Ar–Bi pair (neutral atoms, isolated), pair energy minus the sum of the isolated-atom energies, lowest state found by scalar-relativistic r²SCAN (remark: not checked against measurements) -> E_int at R = 0.3 Å 8654.3 eV, E_int at R = 0.35 Å 5848.9 eV, E_int at R = 0.4 Å 4064.2 eV, E_int at R = 0.45 Å 2896.2 eV, E_int at R = 0.5 Å 2122.8 eV, E_int at R = 0.6 Å 1221.2 eV
amorphous phase of In-Ga-Zn-O with 4:1:1 cation stoichiometry, In atom (bonded to 6 O; 2.92 Å from the defect) at an O vacancy holding one H (charge -1; as H on metal; the missing O was bonded to 3 In and 1 Zn; nearest metals Ga at 1.7 Å, In at 1.7 Å, In at 2.5 Å, In at 2.9 Å and Zn at 3.2 Å) by LAK on r²SCAN geometries (remark: such values missed their lab check, which had only other elements; a learned potential made the glass; metals trap two of the electrons, and in HSE06 such forms are almost never as stable as charge +1) -> ¹¹⁵In quadrupole coupling C_Q (eQV_zz/h) 86 MHz
cubic Y2O3 (Ia-3), vacancy of Y, charge -2, spin 1/2, on the Y site with 6 O at a mean 2.28 Å, about C1 symmetry, nucleus: Y with 6 O at 2.11 to 2.41 Å, 2.41 Å from the atom with the most spin by PBEsol on HSE06 geometries (remark: this charge is never the stable one) -> spin density integrated over the atom's Voronoi cell -0.006 electrons
adlayer of SiH on the Si-terminated (110) surface of Mo5Si3, cell cross-section 1.01 nm^2 by RPBE//rev-vdW-DF2 (remark: not checked against measurements; at best metastable in rev-vdW-DF2; lies above a mixture of thinner and denser layers in rev-vdW-DF2) -> average formation energy per adsorbate with respect to SiH4 and H2 gases, 14.9 adsorbates/nm² 0.44 eV
orthorhombic titanium disilicide (Fddd), interstitial Nb atom (Nb_i) by PBEsol on r²SCAN geometries (remark: not checked against measurements; a lower, disordered structure isn't counted; it pushes an atom of Ti off its site) -> solution energy of Nb relative to bulk Nb 2.86 eV
polar orthorhombic (Pca21) ZrO2 with Y on 3.12% of the cation sites and Ta on 3.12% of the cation sites, stress-free, one quasi-random Zr30YTaO64 cell by r²SCAN+rVV10 -> mean BEC of Y 4.05 e, mean BEC of Zr 5.38 e, mean BEC of Ta 6.30 e, mean BEC of O -2.68 e
decomposition of surface-bound CCCHO to surface-bound CHCC and oxygen adatom on Mo(111) by harmonic transition-state theory on RPBE//rev-vdW-DF2 -> log10(kf/s⁻¹) at 200 °C 8.6, log10(kf/s⁻¹) at 300 °C 9.4, log10(kf/s⁻¹) at 400 °C 10.0, log10(k_rev/s⁻¹) at 300 °C, per site at unit coverages 1.4
aqueous cleavage of the Si-Si bond of SiH(NH2)2-SiH3 (a cluster model of silicon-rich nitride) by OH⁻, 3 extra explicit H2O, [etchant] = 1 M, associative pathway by r²SCAN-D4/SMD//B3LYP-D4 (remark: this method missed its lab check) -> ΔG of the reactant complex vs. separated reactants (25 °C) 27.8 kJ/mol, ΔG_TS1 relative to the sum of the isolated reactants (Si–O bond making, T = 25 °C) 39.0 kJ/mol, Gibbs free energy of the first intermediate (adduct) relative to the separated reactants at 25 °C 13.8 kJ/mol, G(TS2) − G(separated reactants) for the Si–Si bond-breaking step at 25 °C 26.5 kJ/mol, relative free energy of the bond-cleaved second intermediate bearing a new group on its center (25 °C, sum of isolated reactants set to zero) -11.8 kJ/mol, Gibbs free energy of TS3 (H transfer) relative to the separated reactants at 25 °C -12.5 kJ/mol
Ru/a-TiN/Ru junction with an approximately 15 Å film of melt-quenched TiN between hcp Ru(0001) slabs, mean across 3 small structures, listed from the bottom, parallel close-packed rows by DFT (r2SCAN) (remark: this method missed its lab check; a learned potential made the glass) -> rigid work of separation at the weakest rigid cut 3.60 J m⁻², relaxed W_sep, weakest rigid-cut plane 2.68 J m⁻²
Si(100)-(2×1), with one H on each dimer atom, etch step (*Si)SiBr3 → *SiBr + SiBr2(g) (SiBr2 leaving; once the site has reacted with 2 HBr), 1.18 nm² cell by rev-vdW-DF2//r²SCAN+rVV10 (remark: r2SCAN+rVV10 missed its lab check on desorption; may include the relief of strain in an etched pit) -> reaction energy ΔE with the products at infinite separation 1.52 eV, energy required to desorb the volatile reaction product 0.43 eV
substitutional H at the O site in an amorphous Al2O3 stack between TiN(001) electrodes with 5.2 extra O/nm², interface 1, 1.8 Å from the electrode's outermost plane, site bonded to 2 Al and 1 Ti, 8.6×10¹³ /cm² by hybrid DFT (HSE06) (remark: one site in one model; not checked against measurements) -> formation energy at the metal gate Fermi level, chemical potentials from H2 and O2 molecules 4.52 eV
Br⁺ elimination from SiHBr2⁺ in vacuum to yield SiHBr by ωB97M-V//ωB97X-D3(BJ) (remark: not checked against measurements) -> 0 K dissociation energy 6.63 eV